Calculated properties

We ran r2SCAN meta-GGA on O_i in cubic diamond (carbon) (charge 0, C2 symmetry, local vibrational mode: the 2nd highest of 2 found about its light atoms, mostly of atoms other than the defect's O) and found that its Δω_harm (¹⁶O → ¹⁸O at the defect O) is -3.2 1/cm.